{"compound": "cubic TiWMn4", "space_group": "No. 216", "method": "r2SCAN", "ρ [g/cc]": 10.20, "average nearest-neighbor distance [angstrom]": 2.473, "unit-cell edge length a [angstrom]": 6.649, "⟨d⟩ from the W site to its 16 NNs [angstrom]": 2.788}
{"compound": "PdPt5", "space_group": "C2/m", "method": "PBEsol", "ρ [g/cc]": 20.11, "average nearest-neighbor distance [angstrom]": 2.750, "unit-cell edge length a [angstrom]": 12.03, "b lattice parameter [angstrom]": 2.758, "length of lattice vector c [angstrom]": 5.531, "angle between the a and c axes of the conventional cell [degrees]": 103.2}
{"compound": "Ca2HFBr2", "space_group": "P-4m2", "method": "HSE06", "ρ [g/cc]": 3.299, "average nearest-neighbor distance [angstrom]": 2.569, "unit-cell edge length a [angstrom]": 3.848, "⟨d⟩ from the Ca site to its 4 NNs [angstrom]": 2.326}
{"compound": "BaIr", "space_group": "Pnma", "method": "r2SCAN", "ρ [g/cc]": 8.923, "average nearest-neighbor distance [angstrom]": 2.799, "unit-cell edge length a [angstrom]": 9.036, "b lattice parameter [angstrom]": 4.621, "length of lattice vector c [angstrom]": 5.875, "closest interatomic contact involving iridium [angstrom]": 2.421}
{"compound": "Ta2Ag", "space_group": "Fmmm", "method": "r2SCAN", "ρ [g/cc]": 14.69, "average nearest-neighbor distance [angstrom]": 2.806, "unit-cell edge length a [angstrom]": 3.530, "b lattice parameter [angstrom]": 4.362, "length of lattice vector c [angstrom]": 13.80, "⟨d⟩ from the Ag site to its 12 NNs [angstrom]": 2.975}
{"compound": "tetragonal Ni4Si", "space_group": "No. 129", "method": "PBEsol", "ρ [g/cc]": 7.684, "average nearest-neighbor distance [angstrom]": 2.288, "unit-cell edge length a [angstrom]": 3.594, "length of lattice vector c [angstrom]": 8.793, "first-shell ⟨d⟩ at the Ni site [angstrom]": 2.394}
{"compound": "HfMn3Li8", "space_group": "P3m1", "method": "r2SCAN", "remark": "not the ground state", "ρ [g/cc]": 3.262, "average nearest-neighbor distance [angstrom]": 2.695, "unit-cell edge length a [angstrom]": 5.206, "length of lattice vector c [angstrom]": 8.650, "first-shell ⟨d⟩ at the Li site [angstrom]": 2.820}
{"compound": "tetragonal ordered InAs0.5SbP2.5", "space_group": "No. 119", "method": "PBEsol", "ρ [g/cc]": 4.961, "average nearest-neighbor distance [angstrom]": 2.541, "unit-cell edge length a [angstrom]": 4.639, "length of lattice vector c [angstrom]": 21.87, "⟨d⟩ from the Sb site to its 4 NNs [angstrom]": 2.584}
{"compound": "cubic Ti7InN2", "space_group": "No. 225", "method": "r2SCAN", "ρ [g/cc]": 5.463, "average nearest-neighbor distance [angstrom]": 2.259, "unit-cell edge length a [angstrom]": 8.345, "⟨d⟩ from the In site to its 12 NNs [angstrom]": 2.950}
{"compound": "monoclinic ordered FeI2.5Br0.5", "space_group": "No. 8", "method": "r²SCAN+rVV10", "ρ [g/cc]": 5.033, "average nearest-neighbor distance [angstrom]": 2.688, "unit-cell edge length a [angstrom]": 6.948, "b lattice parameter [angstrom]": 11.79, "length of lattice vector c [angstrom]": 7.054, "angle between the a and c axes of the conventional cell [degrees]": 109.3}
{"compound": "GdPd2P2", "space_group": "I4/mmm", "expt.": "a = 4.081, c = 9.858 Å (ThCr2Si2 type, X-ray powder diffraction)", "method": "PBEsol", "ρ [g/cc]": 8.862, "average nearest-neighbor distance [angstrom]": 2.471, "unit-cell edge length a [angstrom]": 4.058, "length of lattice vector c [angstrom]": 9.834, "⟨d⟩ from the Pd site to its 4 NNs [angstrom]": 2.442}
{"compound": "perovskite-type Mn4C", "space_group": "Pm-3m", "system": "+1.2% uniaxial strain along [001]", "method": "PBEsol", "remark": "doubtful", "ρ [g/cc]": 7.404, "average nearest-neighbor distance [angstrom]": 2.017, "shortest center-to-vertex distance in the C coordination polyhedron [angstrom]": 1.858, "longest C–neighbour distance in the first coordination sphere [angstrom]": 1.883, "average transverse strain [%]": -0.140}